DFT results

Q: What does r²SCAN on HSE06 geometries give for an aluminum-for-gallium substitution next to a missing gallium atom in α-GaN (charge -2, spin 1/2, about C1 symmetry, nucleus: N with 3 Ga at 1.92 to 1.93 Å, with the most spin) (remark: in a test radical the isotropic part was over 25% off the all-electron value)?
A: The isotropic ¹⁴N hfcc is 60.6 MHz and the ¹⁴N anisotropic hyperfine constant b (A∥ = a + 2b) is 36.6 MHz.